Simulation summary

Calculations on Ga-site Be adjacent to Ga-site Li in monoclinic gallium oxide (charge -2, spin 1/2, on the Ga site with 4 O at a mean 1.84 Å and the Ga site with 6 O at a mean 2.00 Å, about C1 symmetry, nucleus: Ga with 4 O at 1.82 to 1.86 Å, 3.57 Å from the atom with the most spin) with HSE06 yield a ⁶⁹Ga quadrupole coupling constant of -20.4 MHz, an EFG asymmetry parameter η of 0.39, a site spin magnetisation (Voronoi-cell integration) of -0.001 electrons and a net p-electron spin within the atom's projector augmented-wave sphere of -0.001 electrons.
With HSE06, we obtain for Ga-site Fe adjacent to N-site P in wurtzite gallium nitride (space group #186) (charge -1, spin 2, about Cs symmetry, nucleus: Ga with 4 N at 1.95 Å, 4.74 Å from the atom with the most spin) a ⁶⁹Ga quadrupole coupling constant of 1.18 MHz, an EFG asymmetry parameter η of 0.12, a site spin magnetisation (Voronoi-cell integration) of 0.006 electrons, a l = 0 projected spin population in the atom's PAW sphere of 0.002 electrons and a net p-electron spin within the atom's projector augmented-wave sphere of 0.004 electrons.